Formula & Symmetry & System & Method & Remark & Principal ¹³C hyperfine value (smallest in size) [MHz] & Principal ¹³C hyperfine value (middle in size) [MHz] & Principal ¹³C hyperfine value (largest in size) [MHz] & Core-polarization part of the isotropic ¹³C hyperfine coupling [MHz] \\
\hline
4H-SiC & P63mc & Al on Si's site next to Be on Si's site, 4H polytype, charge 0, spin 1/2, on the hexagonal site of Si and the quasi-cubic site of Si, about Cs symmetry, nucleus: C with 3 Si at 1.86 to 1.87 Å and 1 Be at 2.10 Å, with the most spin, mean of 2 alike & hybrid DFT (HSE06) & the ground state is unsure; may be spin-contaminated & 9.34 & 12.6 & 123 & -44.0 \\
C & Fd-3m & B-C pair (B_C–C_i), charge 0, spin 1/2, about Cs symmetry, nucleus: C with 2 C at 1.25 to 1.35 Å and 1 B at 1.54 Å, part of the defect and with the most spin & hybrid DFT (HSE06) & - & 12.9 & 22.7 & 253 & -96.4 \\